Computed values

compound, space group, system, method, remark, result, experiment
MgGa2, Fd-3m, -, MS-B86bl, -, formation enthalpy -0.11 eV/atom, MgGa2 (phase not stated): formation enthalpy = -0.11815 eV/atom (referred to solid Mg and solid Ga)
ordered Ga0.75Al0.25Sb, Amm2, -, PBEsol+D3(BJ), doubtful: it includes the strain energy of another functional's geometry, formation enthalpy -0.06 eV/atom, -
Sr2RuTlO6, Fm-3m, -, HSE06, not the ground state, mean atomic volume 13.7 A^3/atom, -
Ge2TeSe4S2, C2, under uniaxial strain of -1% in the [010] direction, r2SCAN+rVV10, without LO-TO splitting, highest-frequency Γ mode without LO–TO splitting 322 cm^-1, -